DFT results

Formula, Case, Theory, Remark, Longest W-Cl bond length in the adsorbate [angstrom]
WCl6 adsorbed on Si-terminated tetragonal WSi2(112) precovered with 4.8 CH3 per nm², 1.24 nm² cell, rev-vdW-DF2, "includes a transfer of charge that depends on the cell, and is probably overstated", 2.38